| compound | system | functional | remark | κ_lat at 300 K with the defect modeled as a pure force-constant perturbation [W/(m·K)] |
|---|---|---|---|---|
| zincblende carborundum | Si-site Mn (Mn_Si), defect conc. 1E20/cm3, q = +1, 2 unpaired e⁻, excl. free-carrier scattering | r2SCAN + T-matrix and Boltzmann transport | this method missed its lab check on dopants that give free carriers; the defect's scattering is probably a little low; leaves out scattering by the defect's spin or reorientation; may not be converged in the phonon mesh | 375 |